First-principles data

Q: What does r²SCAN give for Sn substituting for Mn (site 1 of 2) in CoMn2TiO6 (R3) (1 in 8)?
A: The unit-cell parameter a is 5.063 angstrom, the average bond length at the dopant site (6 nearest neighbors) is 2.060 angstrom and the atomic volume change ΔΩ/Ω0 is 2.644 %.

Task: estimate the vdW-DF2 result for the Fe-Pt-Ni compound Fe9PtNi2 (P4/mmm, No. 123).
Answer: D(E) averaged from about 0.4 eV below to about 0.4 eV above EF 1.198 states/eV per atom, spin polarisation near the Fermi level -34.93 % and maximum local spin moment 2.568 Bohr magnetons